DFT results

Calculations on a neutral V<sub>Si</sub> center (site 4 of 4) in monoclinic ordered Sn<sub>0.125</sub>Si<sub>0.875</sub>C in C2 (48-site supercell) with r2SCAN+D3(BJ) yield a cell spin magnetic moment of 2 μ_B and a maximum local spin moment of 0.454 μ_B. With hybrid DFT (HSE06), we obtain for a rhombohedral Rb<sub>2</sub>K<sub>2</sub>CdP<sub>2</sub>(11-20) slab in R-3m (film thickness 14.5 Å) a nearest-neighbor distance averaged over all atoms of 2.902 Å, a geometric slab thickness excluding atomic radii of 12.09 Å and a shortest interatomic contact of 2.398 Å. Calculations on a neutral Ag<sub>Rh</sub> center in trigonal Mg<sub>4</sub>Rh<sub>2</sub>Ag<sub>3</sub> in P-3m1 (36-site supercell) with DFT (r2SCAN) yield an average outward breathing displacement of the defect's nearest neighbours of 0.042 Å and a greatest distance moved by any host atom of 0.110 Å. With hybrid DFT (HSE06), we obtain for a rhombohedral Bi<sub>2</sub>S<sub>3</sub>(0001) slab in R-3c (film thickness 12.4 Å) a surface energy σ of 0.30 J m-2. Calculations on a neutral V<sub>Zr</sub> center in tetragonal ordered Zr<sub>0.8</sub>Ti<sub>0.2</sub>N in I4/m (30-site supercell) with r2SCAN+SOC yield a DOS within ~0.4 eV of E<sub>F</sub> of 0.271 states/eV per atom. Calculations on the (10-10) surface of Y3NiAl3Ge2 in P-62m (17.9 Å film) with vdW-DF yield a DOS within ~0.2 eV of E<sub>F</sub> of 0.463 states/eV per atom. Calculations on a (0001)-oriented film of Fe (with a thickness of about 8 Å) with PBEsol+DMFT yield a max. long-lived d moment (PM state) of 0.993 μ_B, a largest unscreened (instantaneous) d-shell local moment of 2.102 μ_B and a quasiparticle mass renormalisation of 2.009. Calculations on a Sb<sub>Sn</sub> center (next to 4 Sn and 2 Te) in tetragonal Sn<sub>3</sub>Te in P4/mmm (1 out of 24) with optPBE-vdW (remark: doubtful: it includes the strain energy of another functional's geometry) yield a ΔE<sub>sub</sub> of 0.11 eV. Calculations on a B<sub>Al</sub> center in chalcopyrite CuAlS<sub>2</sub> (B doping level: 12.5%) with hybrid DFT (HSE06) yield a lattice parameter along the a axis of 5.294 Å, a length of lattice vector c of 10.30 Å, an average distance from the dopant site to its 4 nearest neighbors of 1.964 Å and a per-atom volume change ΔV/V<sub>0</sub> of -2.832 %. Calculations on monoclinic Ca<sub>6</sub>SeS<sub>5</sub> in C2/m with DFT (PBEsol) yield an average volume per atom of 22.9 Å³ per atom. With DFT (r2SCAN), we obtain for Cs4K3RbHg4Te4 in P222 a ΔH<sub>f</sub> of -0.91 eV per atom. Calculations on tetragonal SmScGe in I4/mmm with hybrid DFT (HSE06) yield a DOS within ~0.2 eV of E<sub>F</sub> of 0.221 states/eV per atom, a spin polarization P close to the Fermi level of 60.81 % and a maximum local spin moment of 5.846 μ_B. With PET-MAD-S 1.6+D3(BJ) (machine-learned potential), we obtain for triclinic K<sub>2</sub>In<sub>2</sub>AsP in P-1 a polycrystalline transverse sound velocity of 1.424 km s⁻¹ and an elastic-constant Debye temperature T<sub>D</sub> of 155.1 K. With DFT (r2SCAN), we obtain for a neutral Cu-on-Pd antisite (site 1 of 2) in RhPd4Cu5 in P4/mmm (40-atom cell) an average outward breathing displacement of the defect's nearest neighbours of -0.062 Å and a greatest distance moved by any host atom of 0.067 Å. With DFT (r2SCAN), we obtain for Zr3Au2Zn4 in C2/m a ΔH<sub>f</sub> of -0.45 eV per atom. Calculations on a Bi<sub>Mo</sub> center (site 1 of 2) in hexagonal TaMo<sub>3</sub>Se<sub>6</sub>Te<sub>2</sub> in P-6m2 (1 out of 12) with r2SCAN+D3(BJ) yield a lattice parameter along the a axis of 3.418 Å, a length of lattice vector c of 26.64 Å, an average distance from the dopant site to its 6 nearest neighbors of 2.745 Å and a per-atom volume change ΔV/V<sub>0</sub> of 2.873 %.